Calculated properties

crystal  space group  case  method  result  experiment
germanium(IV) sulfide-II  -  -  r2SCAN+rVV10  crystallographic density Dx 3.25 g cm⁻³; E_hull (compound itself excluded from the hull) -118 meV per atom; E_coh per atom 3.80 eV atom⁻¹  GeS2 (phase not stated): density 3.01 g/cm³, cohesive energy 3.63 eV per atom (heats of formation)
tetragonal TbTiP  P4/nmm  (001) slab  r2SCAN  specific surface energy 0.96 J/m²  -